First-principles data

We ran r2SCAN meta-GGA on a Ga atom (bonded to 4 O; 3.54 Å from the defect) at an O vacancy (charge 0; the missing O was bonded to 3 In; nearest metals In at 1.7 Å, In at 2.1 Å, In at 2.4 Å, Ga at 2.9 Å and Ga at 3.5 Å) in a-InGaZnO$_{4}$ (cooling rate 3 K/ps) (remark: not checked against measurements; a learned potential made the glass; with the core hole its sign may differ) and found that its Ga 1s binding energy shift without final-state effects, relative to the Ga average in the defect-free film is -0.25 eV and its initial-state Ga 1s core-level shift (CLS) from the same atom's binding energy in the pristine structure is 0.16 eV.